DFT results

formula & symmetry & system & theory & result \\
\hline
Ga2In2Te3Se3 & Cm, no. 8 & - & PBE0 & computed smallest direct gap 1.680 eV \\
Pb6SSeTe4 & Cm, no. 8 & -3% (100) biaxial strain, out-of-plane dimension fixed & HSE06 & computed smallest direct gap 0.724 eV; energy relative to the unstrained cell 20.84 meV/atom; mean in-plane stress, positive in tension -3.935 GPa \\